Simulation summary

Task: estimate the DFT-r2SCAN result for I substituting for Se (next to 1 Nb and 2 Zr) in a sheet of Zr2NbSe6 (1 in 18) (remark: doubtful: the cells may differ in a second way, such as a distortion that only some of them made, so their differences needn't come from the stated change).
Answer: DOS near EF (about ±0.4 eV) 0.435 states/eV per atom

Task: estimate the DFT-HSE06 result for the point defect Hf_i^{×} in Ca2 Ga3 Hf1 Pt4 (P-4m2) (30-atom supercell).
Answer: DOS near EF (about ±0.4 eV) 0.379 states/eV per atom